## BiFeO3 [R3c]
revTPSS results
remark: not the ground state
theoretical energy gap: 0.00 eV

## Sr3Mn2O5F2 [I4/mmm, no. 139]
r²SCAN results
net spin moment: 0.00 μB/atom

## CoAgCu3 [Imm2, no. 44]
GGA-PBE results
longest Ag bond length in the first coordination shell: 2.736 Å

## MgGeNBi [P3m1]
MACE-MPA-0 (machine-learned potential) results
B_0: 34 GPa

## W3Ge2Si4 [Cm, no. 8], 8 GPa
PET-OMAD-S (machine-learned potential) results
mean atomic volume: 13.4 Å³ per atom

## Mn3FeP4 [Pm]
AM05 results
net spin moment: 0.52 μB/atom

## AgCuCl2 [R3m, no. 160]
r²SCANh results
theoretical E_g (direct): 1.489 eV

## Ga5AlAs6 [Cm, no. 8]
PET-OMat-S (machine-learned potential) results
polycrystalline shear modulus in the Voigt-Reuss-Hill approximation: 38.44 GPa
E_VRH: 94.98 GPa
ν_H: 0.236
H_V (empirical estimate): 5.804 GPa
polycrystalline longitudinal sound velocity: 4.810 km/s
polycrystalline transverse sound velocity: 2.829 km/s

## ZrTiS4 [I-4m2]
GGA-PBEsol results
mean atomic volume: 21.1 Å³ per atom

## TaNb2AsO10 [Pm, no. 6], -3% strain along [010], no Poisson relaxation
r²SCAN results
average nearest-neighbor distance ⟨d_NN⟩: 1.814 Å
min. As–1NN distance: 1.651 Å
longest As bond length in the first coordination shell: 1.921 Å

## Au4SnSiSb4 [Amm2, no. 38]
MACE-MPA-0 (machine-learned potential) results
remark: doubtful: it relaxed to a cell whose proportions differ from the given one's by over 8%
polycrystalline shear modulus in the Voigt-Reuss-Hill approximation: 8.30 GPa
E_VRH: 23.53 GPa

## ZrS2, 2D form
GGA-PBEsol results
electron affinity: 5.35 eV

## AuInI4 [R-3m, no. 166]
PBE+D3(BJ) results
ΔE_f: -0.46 eV per atom

## TaNiGe2Si2 [F222]
PET-OMat-S (machine-learned potential) results
lowest zone-center optical phonon frequency (negative if imaginary): -78.24 cm⁻¹

## InSb, +1% strain along [001], no Poisson relaxation
GGA-PBE results
energy relative to the unstrained structure: 0.586 meV per atom
uniaxial stress (tension positive): 0.524 GPa

## CdCl2, 2D form
HSE06 results
ionisation energy: 8.85 eV

## TiMoN2 [P4/mmm, no. 123]
GGA-PBE results
a-axis lattice constant: 3.031 Å
unit-cell edge length c: 4.309 Å
density: 7.211 g/cm^3
average nearest-neighbor distance ⟨d_NN⟩: 2.143 Å

## GeSiCSn [P3m1], +1.2% uniaxial strain along [0001]
GGA-PBEsol results
a-axis lattice constant: 3.699 Å
unit-cell edge length c: 6.248 Å
density: 5.191 g/cm^3
average nearest-neighbor distance ⟨d_NN⟩: 2.106 Å
min. Sn–1NN distance: 2.257 Å
longest Sn bond length in the first coordination shell: 2.257 Å

## cubic perovskite BaTiO3, -1.5% (001) biaxial strain
rigid-ion Morse (force field) results
energy relative to the unstrained structure: 3.940 meV per atom
mean in-plane stress (negative in compression): -3.357 GPa

## Ge3Si [P-4m2, no. 115], shear strain of +4.5% between the [100] and [001] directions
vdW-DF results
energy relative to the unstrained structure: 8.474 meV per atom
shear component of the stress tensor: 2.430 GPa

## β-Y2Si2O7 [C2/m, no. 12], +1.5% biaxial strain in (100), no Poisson relaxation
HSE06@PBE results
theoretical E_g (direct): 6.595 eV

## Nb4AsP3 [Pmm2], -1% biaxial strain in the (001) plane
r²SCAN results
DOS within ~0.2 eV of E_F: 0.135 states/eV per atom
energy relative to the unstrained structure: 4.001 meV per atom
mean in-plane stress (negative in compression): -3.787 GPa

## B2Al2Sb3As [R3m, no. 160]
GGA-PBE results
DOS within ~0.2 eV of E_F: 0.087 states/eV per atom

## L12 PdAu3
MACE-MPA-0 (machine-learned potential) results
mean atomic volume: 17.3 Å³ per atom